Computed values

Calculations on a (10-11) slab of hexagonal B2Ti (10.1 Å film) with HSE12s yield a vacuum work function of 4.5 eV. When B2Ti (P6/mmm) is measured, the work function is 4.19 eV. Calculations on a (110) slab of tetragonal AuPd3Zn4 (P4/mmm, No. 123) (8.2 Å film) with HSE06 hybrid DFT yield a computed energy band gap of 0.0 eV. Calculations on Cl substituting for S (site 1 of 2) in MgCu2SiS3Se (Cm) (1 in 15) with r²SCAN+D4 yield a net spin magnetic moment per cell of 1 μB and a largest on-site spin moment of 0.267 μB. Calculations on Ba2ZrMnO6 (Fm-3m) with LDA+U (remark: not the ground state) yield a largest on-site spin moment of 2.913 μB.